Computed values

| compound | space group | case | method | remark | result |
|---|---|---|---|---|---|
| NaCa2IO6 | No. 14 | Ca vacancy | HSE06 | - | transition level above valence band (+3/+2) 0.14 eV; transition level below conduction band (+3/+2) 4.75 eV; transition level above valence band (+2/+1) 0.86 eV; transition level below conduction band (+2/+1) 4.03 eV |
| SrZr(PO4)2 | P-1 | interstitial H | DD-RSH-CAM | - | transition level above valence band (+1/-1) 5.96 eV; transition level below conduction band (+1/-1) 2.46 eV |
| La4Zr3O12 | No. 1 | N substitutional on O, site 1a: 0.66 0.49 0.18 | HSE06 | further charges may be stable | transition level above valence band (+3/+2) 1.31 eV; transition level below conduction band (+3/+2) 4.16 eV; transition level above valence band (+2/-1) 2.39 eV; transition level below conduction band (+2/-1) 3.09 eV |
| orthorhombic Y2TiO5 | No. 62 | Mg substitutional on Y, crystallographic site 4c, frac. coords. [0.12, 0.25, 0.22] | DD-RSH-CAM | - | transition level above valence band (0/-1) 2.06 eV; transition level below conduction band (0/-1) 4.85 eV |
| beta-SnB4O7 | - | Be substitutional on B, Wyckoff 4b, (x, y, z) = (0.25, 0.82, 0.91) | r²SCAN with HSE06 band edges | further charges may be stable | transition level above valence band (0/-1) 1.01 eV; transition level below conduction band (0/-1) 3.78 eV |
| Pb2ZrTiO6 | No. 160 | interstitial Co atom | r²SCAN with HSE06 band edges | further charges may be stable | transition level above valence band (+4/+3) 0.55 eV; transition level below conduction band (+4/+3) 3.34 eV; transition level above valence band (+3/+2) 1.39 eV; transition level below conduction band (+3/+2) 2.49 eV; transition level above valence band (+2/+1) 2.39 eV; transition level below conduction band (+2/+1) 1.49 eV |
| Ba4TiSb4 | No. 137 | Cr substitutional on Ti | r²SCAN+rVV10 with HSE06 band edges | further charges may be stable | transition level above valence band (0/-1) 0.60 eV; transition level below conduction band (0/-1) 0.48 eV; transition level above valence band (-1/-2) 0.81 eV; transition level below conduction band (-1/-2) 0.28 eV; transition level above valence band (-2/-3) 1.05 eV; transition level below conduction band (-2/-3) 0.03 eV |
| Hf7ZrO16 | No. 2 | O vacancy, Wyckoff 2i, at 0.24 0.95 0.36 in direct coordinates | HSE06 | further charges may be stable | transition level above valence band (+2/+1) 3.55 eV; transition level below conduction band (+2/+1) 2.04 eV; transition level above valence band (+1/0) 4.10 eV; transition level below conduction band (+1/0) 1.49 eV |
| BaAg2O2 | No. 141 | interstitial H atom | r²SCAN with HSE06 band edges | further charges may be stable | transition level above valence band (+1/-1) 2.27 eV; transition level below conduction band (+1/-1) 0.79 eV |
| La3InO6 | Cmc21 | In vacancy | HSE06 | - | transition level above valence band (-1/-3) 1.80 eV; transition level below conduction band (-1/-3) 2.48 eV |
| B2AsP | No. 115 | Be substitutional on B | r²SCAN with HSE06 band edges | - | transition level above valence band (0/-1) 0.06 eV; transition level below conduction band (0/-1) 1.75 eV |
| monoclinic HfO2 | P21/c | S on O's site next to W on Hf's site | r²SCAN | S_O–W_Hf(+8) may not be converged; S_O–W_Hf(+6) may not be converged; the host may rearrange around S_O–W_Hf(+6); the host may rearrange around S_O–W_Hf(+8); a level of S_O–W_Hf may be missing | transition level above valence band (+8/+6) -0.09 eV |
| SrCa2Se3 | P-3m1 | Se vacancy, site 1b at 0 0 0.5 | r²SCAN+rVV10 with HSE06 band edges | further charges may be stable | transition level above valence band (+2/+1) 1.37 eV; transition level below conduction band (+2/+1) 1.60 eV; transition level above valence band (+1/0) 2.40 eV; transition level below conduction band (+1/0) 0.56 eV |
| Cd2BeO3 | Cmc21 | interstitial Cd | r²SCAN with HSE06 band edges | further charges may be stable | transition level above valence band (+2/+1) 2.03 eV; transition level below conduction band (+2/+1) 0.12 eV; transition level above valence band (+1/0) 2.12 eV; transition level below conduction band (+1/0) 0.03 eV |
| bixbyite In2O3 | No. 206 | Co substitutional on In, site 8a: 0 0 0 | r²SCAN with HSE06 band edges | further charges may be stable | transition level above valence band (+2/+1) 0.40 eV; transition level below conduction band (+2/+1) 2.20 eV; transition level above valence band (+1/0) 1.48 eV; transition level below conduction band (+1/0) 1.11 eV |
| CsSb(PO4)2 | P-3 | Ge on Sb's site | r²SCAN with HSE06 band edges | further charges may be stable | transition level above valence band (0/-1) 2.12 eV; transition level below conduction band (0/-1) 3.12 eV |
| KNaNdTaO5 | No. 129 | W substitutional on Ta | HSE06 | 4f levels left out | transition level above valence band (+1/0) 3.75 eV; transition level below conduction band (+1/0) 1.22 eV |
| monoclinic Ga2O3 | - | Ga vacancy adjacent to an Al substitutional on Ga | HSE06 | Al_Ga–v_Ga can rearrange into a lower defect | transition level above valence band (0/-1) 1.27 eV; transition level below conduction band (0/-1) 2.91 eV |
| CaAl2O4 | No. 11 | O vacancy, Wyckoff 2e, x = 0.64, y = 0.25, z = 0.07 | r²SCAN with HSE06 band edges | further charges may be stable | transition level above valence band (+2/+1) 3.59 eV; transition level below conduction band (+2/+1) 3.29 eV; transition level above valence band (+1/0) 4.21 eV; transition level below conduction band (+1/0) 2.67 eV |
| HfZrO4 | No. 7 | Si substitutional on Hf adjacent to a Si substitutional on Hf, ordered arrangement of the alloy atoms | PBE0 | - | transition level above valence band (+1/0) 1.60 eV |
| monoclinic Dy2O3 | - | Dy vacancy, Wyckoff 4i, at 0.19 0 0.14 in direct coordinates | r²SCAN with HSE06 band edges | 4f levels left out | transition level above valence band (-2/-3) 1.71 eV; transition level below conduction band (-2/-3) 3.85 eV |
| Pb3ZrTi2O9 | No. 25 | Tl substitutional on Pb, 2g (0, 0.33, 0.0) | r²SCAN with HSE06 band edges | - | transition level above valence band (+1/-1) 0.70 eV; transition level below conduction band (+1/-1) 2.68 eV |
| BiScTe3 | No. 160 | Zr substitutional on Sc | r²SCAN+rVV10 with HSE06 band edges | - | transition level above valence band (+1/0) 0.85 eV; transition level below conduction band (+1/0) 0.43 eV |
| β-Si3N4 | - | C substitutional on Si adjacent to a B substitutional on Si | HSE06 | - | transition level above valence band (-2/-3) 4.80 eV; transition level below conduction band (-2/-3) 0.98 eV |